DFT results

| Formula | Method | Remark | Result |
|---|---|---|---|
| Cmc21 Si2N2O (110) deposited on P63mc ZnO (10-10) | r2SCAN+rVV10 | - | work of separation 2.05 J m⁻²; smallest cross-interface atomic separation 1.63 Å; interfacial dipole 0.00710 eV |
| P4/nmm Ta2Se (001) deposited on P42/mnm GeO2 (100) | r2SCAN+rVV10 | this method failed a lab check: work of separation | work of separation 0.419 J m⁻² |
| R-3m LiRhO2 (10-14) deposited on Fm-3m SrF2 (110) | r2SCAN+rVV10 | - | work of separation 0.961 J m⁻²; smallest cross-interface atomic separation 2.08 Å; interfacial dipole 1.28 eV |
| Pt(001) on ZrSiO4(100) (zircon structure) | r2SCAN+rVV10 | this method failed a lab check: a work of adhesion's change between two substrates | work of separation 1.13 J m⁻²; interfacial work of adhesion (bounded above by 2γ of the metal) 1.13 J m⁻²; contact angle 123 degrees |
| I4/mmm TiAl3 (112) deposited on R-3c LaAlO3 (10-14) | r2SCAN+rVV10 | this method failed a lab check: work of separation | work of separation 1.40 J m⁻² |
| Fm-3m Ni(111) on Fm-3m Li2O(111) | r2SCAN+rVV10 | this method failed a lab check: work of separation | work of separation 0.659 J m⁻² |
| P-3m1 MgO2H2 (0001) deposited on F-43m GaAs (110), fit 2 | r2SCAN+rVV10 | - | work of separation 0.211 J m⁻²; smallest cross-interface atomic separation 2.70 Å; interfacial dipole -0.191 eV |
| P6/mmm LaGa2 (0001) deposited on Fm-3m ThO2 (111) | r2SCAN+rVV10 | this method failed a lab check: work of separation | work of separation 0.771 J m⁻² |